crystal	symmetry	functional	volume [Å³ per atom]
Eu3La3Ga2O10	Fmm2	r2SCAN	14.4